DFT-PBEsol run on Pd₃Sn (P6̄m2) finished: mean Fermi speed = 3.936 10⁵ m/s